Computed values

According to HSE06, SiBrF3 in Aem2 has a computed least direct gap of 6.74 eV.